Computed values

| compound | functional | remark | result |
|---|---|---|---|
| Nb on W's site beside N on S's site in free-standing monolayer 2H-WS2 | HSE06 | a lower bound, as the guest's own compounds aren't counted; not checked against measurements | energy of formation of the uncharged defect in tungsten-rich conditions, with niobium referred to body-centred cubic Nb and nitrogen to gaseous N₂ -0.22 eV; energy of formation of the uncharged defect in sulfur-rich conditions, with niobium referred to body-centred cubic Nb and nitrogen to gaseous N₂ -1.59 eV |
| Li adsorbed on free-standing single-layer 2H-WSe₂ | HSE06 | depends on the cell's size; not checked against measurements | defect formation energy in the neutral charge state, with the Li chemical potential set by bcc Li 0.50 eV |
| Ga on Mo's site in free-standing monolayer 2H-MoS2 | r2SCAN+rVV10 | a lower bound, as the guest's own compounds aren't counted; not checked against measurements | neutral defect formation energy under Mo-rich conditions, with μ_Ga referenced to solid Ga 4.75 eV; neutral defect formation energy under S-rich conditions, with μ_Ga referenced to solid Ga 1.97 eV |
| Mo interstitial within a freestanding 2H-MoTe₂ monolayer | rev-vdW-DF2 | not checked against measurements | defect formation energy in the neutral charge state, with the Mo chemical potential set by bcc Mo 2.18 eV; formation energy at q = 0 under molybdenum-rich conditions 2.18 eV; formation energy at q = 0 under tellurium-rich conditions 2.71 eV |